Calculated properties

FeNi4Zn3 [P4/mmm], +2% biaxial strain in the (001) plane by DFT (PBEsol) -> energy difference ΔE with respect to the unstrained lattice 2.664 meV atom⁻¹, average in-plane stress (tensile positive) 2.103 GPa
O7Ru2Sr3 [I4/mmm, tetragonal], under biaxial strain of +2% in the (110) plane, other dimensions fixed by HSE06 hybrid DFT -> electronic DOS in a window of about ±0.4 eV centered on the Fermi energy 0.194 states/eV per atom, spin polarisation near the Fermi level -93.32 %, largest on-site spin moment 1.284 μB
Na6AsPS8 [Pm], -1% uniaxial strain along [001] by r²SCAN+rVV10 (remark: doubtful) -> hole effective mass mh* harmonically averaged over directions 2.744 mₑ
Ru5Si4Zr [P4/mmm, tetragonal], applied [001]–[100] shear of +1.12% by HSE06 hybrid DFT -> theoretical band gap 0.0 eV
Cu2HfMnS4 [I-42m, tetragonal], -1% equibiaxial strain in (010) by r2SCAN meta-GGA -> V/N 20 Å³ per atom
RuTa8 [I4/mmm, tetragonal] by OFR2 -> electronic DOS in a window of about ±0.2 eV centered on the Fermi energy 0.986 states/eV per atom
CuGe4Se3Te2 [I4mm, tetragonal], at a pressure of 4 GPa by optB88-vdW -> electronic DOS in a window of about ±0.2 eV centered on the Fermi energy 0.427 states/eV per atom
Al3AsB3N5 [Cm, monoclinic] by rev-vdW-DF2 -> theoretical band gap 0.0 eV
RaMnTeO6 [P312], at 6 GPa by DD-r²SCANH -> largest on-site spin moment 2.923 μB
Ag3Au2 [R-3m, rhombohedral] by r2SCAN meta-GGA -> formation energy from the elements 0.0 eV/atom
Co6PtRh [P4/mmm, tetragonal] by r²SCAN-L (remark: doubtful: it includes the strain energy of another functional's geometry) -> formation energy from the elements 0.0 eV/atom
C3Si2V [Cmc21, orthorhombic], Cmc21 ordered phase, 44% dissimilar pairs by PBEsol+DMFT -> highest long-lived on-site d-electron moment in the paramagnetic (PM) phase 0.508 μB, largest instantaneous d-electron local moment 1.778 μB, quasi-particle mass in units of the bare band mass 1.451
Hg2Pb3S5 [I4/mmm, tetragonal] by DFT-LDA -> V/N 23 Å³ per atom
CNaO5Pu [P63/mmc, hexagonal], +2.4% equibiaxial strain in (11-20) by DFT (PBEsol) (remark: doubtful) -> hole effective mass mh* harmonically averaged over directions 9.121 mₑ
In3Pt4Y2 [P-3m1, trigonal] by HLE17 -> electronic DOS in a window of about ±0.2 eV centered on the Fermi energy 0.480 states/eV per atom
Pt7Zr2 [C2/m, monoclinic] by DFT (PBEsol) -> electronic DOS in a window of about ±0.2 eV centered on the Fermi energy 0.627 states/eV per atom
I6InK2Sb [R3, rhombohedral] by HSE06 hybrid DFT -> theoretical band gap 1.4 eV
BiCl6Ga [R-3, rhombohedral] by PET-OMat-S+D3(BJ) (machine-learned potential) -> G_Hill 18.12 GPa, Young's modulus (Voigt–Reuss–Hill average) 45.41 GPa, elastic constant C11 52.22 GPa, elastic constant C12 12.90 GPa, elastic constant C13 22.65 GPa, elastic constant C33 57.04 GPa
Ce2Cl2Ge [P-3m1, trigonal] by MS1 (remark: doubtful: it includes the strain energy of another functional's geometry) -> formation energy from the elements -1.7 eV/atom
RbHgBr3 [Pm-3m] by optB86b-vdW -> theoretical band gap 0.0 eV
AgAsNP [C2, monoclinic] by LAK -> electronic DOS in a window of about ±0.4 eV centered on the Fermi energy 0.041 states/eV per atom
WCrNi [Imma], -2% biaxial strain in the (010) plane by r2SCAN meta-GGA (remark: doubtful) -> energy difference ΔE with respect to the unstrained lattice 13.63 meV atom⁻¹
Ge4O5Sn [I4, tetragonal] by vdW-DF-cx -> CBM effective mass 0.82 mₑ
AlTa4W5 [P4/mmm, tetragonal] by PET-OMat-S (machine-learned potential) -> elastic constant C44 63.88 GPa, Hill-averaged Poisson ratio 0.358, polycrystalline longitudinal elastic wave velocity vl 4.417 km/s, shear sound speed (polycrystalline) 2.076 km/s, Debye characteristic temperature from elastic data 271.6 K